Ru2Al3 [I4/mmm], carbon interstitial migration | r2SCAN (remark: not checked against measurements) | migration barrier for diffusion along [001] (without zero-point energy): 1.94 eV | migration barrier for diffusion along [001] (with zero-point energy): 1.92 eV
Os2Al3 [I4/mmm], free-standing [100] nanowire (d = 1.34 nm), 32-atom Al19Os13 repeat unit | RPBE on rescaled r²SCAN geometries (remark: functionals differ widely on its moments; its moments gain little, and may vanish with more k-points) | density of states at the Fermi level: 0.589 states/(eV atom)